First-principles data

PBEsol gives Ag2AlBSe4 (space group #82) (remark: doubtful: the cell and its end members may not have kept one structure) an energy of mixing from AgAlSe2 and AgBSe2 in the I-42d structure of 6.369 meV/atom.